titanium silicide TiSi$_2$ (P6$_2$22), C40 structure, in tension along [10-10], other stresses relaxed; r2SCAN meta-GGA; smallest Christoffel matrix eigenvalue ρv² over all directions at 12.5% tensile strain 23.8 GPa
cleavage of the Si–N bond of the silicon nitride cluster model Si(NH$_2$)$_2$(OH)-NHSiH$_3$ by HF in aqueous solution, 2 further explicit waters, etchant at 1 mol/L, associative path; PBE0-D3(BJ)/SMD//B3LYP-D4 (remark: this method missed its lab check; probably overstates the barrier, as another protonated group would leave first; a deeper minimum may come first, from which it would be higher; ωB97M-V's Si-N barriers are far below those from measured etch rates); overall free-energy barrier ΔG‡ (25 °C, largest climb from the reactants or any earlier minimum) 44.8 kJ/mol; log10 of the per-bond transition state theory rate in s⁻¹ at 25 °C in 1 M etchant 4.9
the reaction Rh(CH2CHCH2)3* → Rh(CH2CHCH2)2* + CH2CHCH2* on Rh(100); harmonic transition-state theory on RPBE//rev-vdW-DF2 (remark: the path may not begin at the reactant's pose; it probably has a faster way to split; the saddle is mainly another motion than the bond's breaking); common logarithm of the rate constant of the back reaction in s⁻¹ per site, at 300 °C and unit coverages 4.4; base-10 logarithm of the reactive sticking coefficient at 300 °C 0.0
Ga-for-W substitution in amorphous W$_4$N, mean over sites; PBEsol on r2SCAN geometries (remark: not checked against measurements; a learned potential made the glass; some hops end in hardly any well; sites were chosen for an easy hop of the host's atom); hopping barrier to a neighbouring vacant W site 0.32 eV; relative activation energy for vacancy hopping vs W (barrier difference less binding) -0.66 eV
excess Au atom in non-crystalline Si$_3$N$_4$, charge 0, mean over cells' lowest sites; r2SCAN+rVV10 on r2SCAN geometries (remark: not checked against measurements; a learned potential made the glass; the guest binds to a flaw of the glass in some cells); formation energy in the Au-rich limit (bulk Au reference) 2.23 eV; solution energy referenced to the isolated Au atom -1.59 eV
polar orthorhombic (Pca21) HfO$_2$ with Y on 6.25% of the cation sites and compensating vacancies on 1.56% of the O sites, (001) film at -2% biaxial strain, one quasi-random Hf30Y2O63 cell, lowest unconstrained path found for polarization reversal in 32 formula units; DFT-LDA (remark: not checked against measurements; the path passes a structure below both polar states); ferroelectric switching barrier 31.4 meV per formula unit
alpha-GaN, defect pair of a H interstitial and Li at the Ga position, in its lowest form at each charge; HSE06 hybrid DFT (remark: not checked against measurements); relaxation volume for q = -1, E$_F$ at the VBM 3.7 Å^3; charge-state -1 relaxation volume, Fermi level pinned to the conduction band edge -2.4 Å^3; dE_f/dε_∥ ((001) biaxial strain, tension positive, charge state -1, E$_F$ = E$_{VBM}$) -43 meV/%; strain derivative of the defect formation energy under uniaxial tension along [100], charge state -1, Fermi level at the VBM -15 meV/%
Pt (Fm$\bar{3}$m), in shear on (110) along [1-10], other stresses relaxed; DFT (PBEsol) (remark: the same calculation in r2SCAN missed its lab check; sensitive to the electronic smearing; in r2SCAN an instability sets in before the peak); ideal shear strength τ$_{max}$ (first peak of true stress vs. strain) 4.80 GPa
bare GaAs (110) substrate, C atom (in C2H6N; bonded to 3 H and N; one of 2 alike) of the adsorbed product of the step Ti(NMe2)4 → Ti(NMe2)3* + NMe2*, coverage 0.74 per nm²; r2SCAN ΔSCF on r2SCAN+rVV10 geometries (remark: not checked against measurements; the product may have lower forms); core-level C 1s binding-energy shift relative to C bonded to 3 H and N in gaseous Ti(NMe2)4, a mean over 8 such atoms -0.80 eV; initial-state part of the C 1s shift (relative to C bonded to 3 H and N in gaseous Ti(NMe2)4, a mean over 8 such atoms) 0.62 eV; final-state (screening) part of the C 1s shift (relative to C bonded to 3 H and N in gaseous Ti(NMe2)4, a mean over 8 such atoms) -1.42 eV
gas-phase ion-pair formation e⁻ + Te(OH)(OtBu) → Te(OH)⁻ + OtBu⁺ (rearranged) + e⁻; PBE0-D3(BJ)//ωB97X-D3(BJ) (remark: not checked against measurements); reaction threshold energy from thermochemistry at 0 K 6.50 eV
B4 OZn, N at the O position, neutral, 1 unpaired electron, 1e20 defects/cm³; r2SCAN + T-matrix and Boltzmann transport (remark: this method missed its lab check; leaves out scattering by the defect's spin or reorientation; the change in the bonds probably reaches beyond the atoms calculated; the longest shear waves are probably too slow); mean phonon-defect scattering rate at 0.5 THz (mass perturbation only) 1.1e-05 ns⁻¹; mean phonon-defect scattering rate at 1 THz (mass perturbation only) 0.00016 ns⁻¹
2H-AlN, defect pair of a native N interstitial and a native N interstitial, charge -2, Cs symmetry, atom: the defect's N with the shorter distance to its nearest N, with 1 N and 4 Al as neighbours; r2SCAN meta-GGA; Einstein frequency along the stiffest axis (all other atoms fixed) 895 1/cm; single-atom vibrational frequency along the axis of intermediate stiffness with all other atoms frozen 702 1/cm; single-atom vibrational frequency in the softest direction with all other atoms frozen 336 1/cm
hydrogen interstitial defect in amorphous In-Mg-Zn oxide of metal composition In:Mg:Zn = 3:1:2, charge +1, as a hydroxyl whose O is bonded to Mg at 2.05 Å, Mg at 2.12 Å, In at 2.25 Å, with the next O 1.74 Å from H; r2SCAN meta-GGA (remark: a learned potential made the glass; this method's wavenumbers just missed their lab check); O-H stretching frequency in the harmonic approximation 3363 1/cm; d_O-H 0.980 Å; Bader charge on H 0.60 e
corundum (Al$_2$O$_3$), Tc at the Al position, charge +1, spin 3/2, about C3 symmetry, nucleus: Tc with 6 O at 1.96 to 2.00 Å, part of the defect and with the most spin; HSE06 hybrid DFT (remark: transition-metal guests' couplings missed their lab check; the orbital term is left out, and may be large); isotropic ⁹⁹Tc hyperfine coupling a -343 MHz; ⁹⁹Tc dipolar hyperfine constant b (A∥ = a + 2b) 2.01 MHz
simulation model 2 of a non-crystalline SiO$_2$ layer over non-crystalline InGaZnO$_4$, added Cu atom (bonded to 2 O at 1.82 to 1.87 Å and 1 H at 2.04 Å; 4.7 Å into the amorphous InGaZnO4 from the interface) at Cu on Ga's site with added H (charge -1; 3.7 Å into the amorphous InGaZnO4 from the interface) in a stack; PBEsol ΔSCF on HSE06 geometries (remark: atoms' shifts narrowly missed their lab check; one small model of the interface; includes a wider rearrangement of the stack; a lower structure may be missing); Cu 2p core-level shift vs. CuCl gas (solid BE from the a-InGaZnO$_4$ VBM, gas BE from the vacuum level) -9.11 eV
amorphous In-Ga oxide (In:Ga = 1:1), O vacancy holding one H (charge 0; as H on metal; the missing O was bonded to 3 In; nearest metals In at 1.9 Å, In at 2.1 Å, Ga at 3.2 Å, In at 3.3 Å and In at 3.5 Å); HSE06 hybrid DFT (remark: not checked against measurements; a learned potential made the glass; it may ionize in a larger cell); E(q) − [E(q+1) + E(q−1)]/2 (positive means charge state q is never stable) 0.59 eV
dissociation of adsorbed HCOOH into adsorbed CHOH and O on CH$_2$CHCH$_2$-precovered Mo(321) (2.7 CH$_2$CHCH$_2$ per nm²), 1.11 nm² cell; optB88-vdW//rev-vdW-DF2 (remark: the same calculation in rev-vdW-DF2 missed its lab check on clean surfaces' barriers); E$_a$ from the adsorbed reactant 0.16 eV; E$_{TS}$ − E(separately adsorbed products) 1.19 eV; E$_{TS}$(covered) − E$_{TS}$(clean), both relative to the gas phase -0.14 eV
SiO$_2$ (amorphous, surface OH: 4.1 nm⁻²), band of the symmetric Si-Cl stretch of Cl bonded to Si (one mode per cell) at the reacting site after the step O-H* + SiCl4 → O-SiCl3* + HCl, 1.5 nm² cell; r2SCAN+rVV10 (remark: such values missed their lab check in r2SCAN+rVV10; one small patch, and a learned potential made the glass; the product may have lower forms; less sure, as it couples to atoms that were held); harmonic frequency ω 453 1/cm; ν̃_harm with H replaced by ²H 453 1/cm
hydrogen-terminated germanium (111) with one Ge-H bond per top-layer atom, etch step (*Ge)SiI3 → *GeI + SiI2(g) (SiI2 leaving), 1.25 nm² cell; HSE06-D3(BJ)//r2SCAN+rVV10 with a ωB97M-V cluster correction (remark: r2SCAN+rVV10 missed its lab check on desorption); reaction energy E$_{rxn}$ with the separated products as the final state 1.80 eV; E$_{des}$ of the gaseous product 0.77 eV
amorphous indium gallium zinc oxide with an atomic ratio of In:Ga:Zn = 2:3:1, In atom (bonded to 5 O; 3.56 Å from the defect) at interstitial H (charge -1; as H on metal; nearest metals In at 1.8 Å, In at 2.1 Å, Ga at 2.7 Å, Ga at 2.8 Å and In at 3.2 Å); HSE06 on r2SCAN geometries (remark: such values missed their lab check, which had only other elements; a learned potential made the glass; the structure isn't a minimum in HSE06; usually not the lowest form at this charge; includes a lasting rearrangement of the glass); indium-115 quadrupolar coupling C_Q 218 MHz
elemental Fe in bulk form (Im-3m), etch reaction Fe(s) + 2 Hhfac(g) → Fe(hfac)2(g) + H2(g); r2SCAN+rVV10; energy change of the overall reaction per etched atom -0.36 eV
a-In-Zn-O (cation ratio In:Zn = 5:1), O atom (bonded to 1 In and 2 Zn at 1.91 to 2.07 Å), defect-free, quenched sample 3; LAK on r2SCAN geometries (remark: such values missed their lab check; a learned potential made the glass); ¹⁷O quadrupolar coupling constant C_Q 4.13 MHz
Si(100)-(2×1) surface made up of H–Si–Si–OH dimers with all OH groups on one side of the row, band of the bend of OH bonded to Si (mixed with the Si-O stretch of OH bonded to Si; 2 modes per cell) at the reacting site before the step O-H* + Hf(NEtMe)4 → O-Hf(NEtMe)3* + HNEtMe, 1.2 nm² cell; r2SCAN+rVV10; lowest harmonic frequency in the band 889 1/cm; harmonic wave number of the uppermost mode in the band 900 1/cm
amorphous indium gallium zinc oxide with an atomic ratio of In:Ga:Zn = 1:4:1, O atom (bonded to 4 Ga; 3.48 Å from the defect) at interstitial H (charge +1; as a hydroxyl; nearest metals Ga at 2.5 Å, Ga at 2.5 Å, Ga at 2.8 Å, Ga at 2.8 Å and In at 3.0 Å); r2SCAN meta-GGA (remark: not checked against measurements; a learned potential made the glass; without the cell's charged background, about 0.2 eV higher per unit of positive charge; with the core hole its sign may differ); initial-state contribution to the O 1s binding energy shift from the average over O atoms in the defect-free film 0.35 eV; initial-state O 1s core-level binding energy shift relative to the same atom in the defect-free structure 0.05 eV